At the PBEsol level, rhodium sulfide (Rh3S8) (R-3) shows a volume of 16.1 Å3/atom.
At the HSE06 level, Ag3InP2O8 (C2/m) shows a volume of 12.8 Å3/atom.
According to PBEsol, intermetallic Ca5RhPd4 (P4/mmm) has a volume of 20.4 Å3/atom.
According to PBEsol, intermetallic YCuAl (P-62m) has a volume of 18.6 Å3/atom.
At the r2SCAN level, CdZnGe2As4 (I-4) shows a volume of 23.9 Å3/atom.
According to MACE-MPA-0 (machine-learned potential), intermetallic Ni4CuAg (P-1) has a volume of 12.2 Å3/atom.
At the LDA level, titanium palladium silicide (Ti2PdSi2) (P4/mbm) shows a volume of 14.2 Å3/atom.
According to r2SCAN, magnesium zinc oxide (Mg2ZnO3) (Ama2) has a volume of 14.4 Å3/atom.